Compound & Symmetry & System & Method & Remark & Result \\
\hline
Sc4In2GaN7 & R3m & - & PET-MAD-S 1.6+D3(BJ) (machine-learned potential) & - & bulk modulus 211 GPa \\
PdZnIn4 & P4/mmm & - & r2SCAN meta-GGA & - & density of states within about 0.2 eV of the Fermi level 0.353 states/eV per atom; Drude plasma energy (mean over directions) 7.260 eV; Drude plasma energy (in the basal plane) 7.311 eV; Drude plasma energy (along c) 7.158 eV; resistivity times mean free path, ρλ (mean over directions) 11.24 10⁻¹⁶ Ω m²; resistivity times mean free path, ρλ (in the basal plane) 11.10 10⁻¹⁶ Ω m² \\
MgZnSn2As4 & I-4 & ε_biax = -1% in the (100) plane & DFT (PBEsol) & - & lowest optical phonon at the zone centre (negative if imaginary) 54.41 cm⁻¹ \\
AgCuAl2 & I4/mmm & - & HSE06 hybrid DFT & - & calculated band gap 0.0 eV \\
Nb2WZn & P4/mmm & - & r²SCAN+SOC & - & volume 16 Å³ per atom \\
Mg6Bi2N & Fm-3m & - & WC & - & density of states within about 0.2 eV of the Fermi level 0.292 states/eV per atom \\
Au5Al3 & Cmmm & - & PET-OMat-S (machine-learned potential) & doubtful: it relaxed to a cell whose proportions differ from the given one's by over 8% & energy of formation -0.3 eV per atom \\
Sr2Mg2SiGe & P4mm & -1.5% [110] uniaxial strain & r2SCAN meta-GGA & - & mean transverse strain 0.337 % \\
Ga2Al2TeS3Se2 & P1 & - & evGW@r²SCAN & - & calculated band gap 3.6 eV \\
open-framework silicon (Si24) & - & -0.8% [010] uniaxial strain & spline MEAM (force field) & - & energy relative to the unstrained cell 0.953 meV/atom; uniaxial stress, positive in tension -1.795 GPa \\
RuCuAl & P4/nmm & keeping the FeCuAl lattice & optB86b-vdW+SOC & - & density of states within about 0.2 eV of the Fermi level 0.752 states/eV per atom \\
TiMoN & Imma & - & PBEsol+DMFT & - & calculated band gap 0.0 eV \\